{"compound": "threefold-coordinated C atom with one dangling bond and three Si neighbours, near the interface between SiO2 and the polar (0001) and (000-1) faces of 4H-SiC (model no. 2)", "system": "0.8 Å into the 4H-SiC from interface 2, the C face, (000-1), of 4H-SiC against SiO2, total charge 0, reaction: C• + H2 → C-H + H", "method": "HISS", "remark": "one path at one site in one model; the same calculation in HSE06 missed its lab check", "E_a (forward) [eV]": 0.49, "reverse energy barrier [eV]": 0.53, "energy difference between final and initial states, E_f − E_i [eV]": -0.04}
{"compound": "Ca atom adsorbed on the mixed Ca–Si termination of CrB-type CaSi(001)", "system": "ideal cut", "method": "RPBE + transition-state theory with r2SCAN vibrations", "remark": "the same calculation in r2SCAN missed its lab check on pure metals' adatoms; this ideal face wouldn't be stable in equilibrium", "log₁₀(D_⊥ / cm² s⁻¹) of the defect at 300 °C, perpendicular to [100]": -8.9, "decimal logarithm of the thickness-weighted surface mass diffusivity δD in cm³/s at 100 °C, across [100], in the stoichiometric crystal": -28.0, "decimal logarithm of the thickness-weighted surface mass diffusivity δD in cm³/s at 300 °C, across [100], in the stoichiometric crystal": -21.7, "decimal logarithm of the thickness-weighted surface mass diffusivity δD in cm³/s at 400 °C, across [100], in the stoichiometric crystal": -20.0}
{"compound": "electron-induced dipolar dissociation of gaseous GeH(OH)3 into H⁻ and Ge(OH)3⁺", "method": "r2SCAN-D4//ωB97X-D3(BJ)", "remark": "not checked against measurements", "thermochemical threshold E_th(0 K) [eV]": 10.45}
{"compound": "the gas-phase reaction AlH3(NMe3) + NH3 → AlH2(NH2)(NMe3) + H2", "method": "PBE0-D3(BJ)", "remark": "not checked against measurements; the barrier from the reactants' complex may be much higher", "H_TS − ΣH(separated reactants) at 298 K, one step [kJ mol⁻¹]": 59.5, "entropy of activation at 298 K and 1 bar (elementary step, from separated reactants) [J/(mol K)]": -143}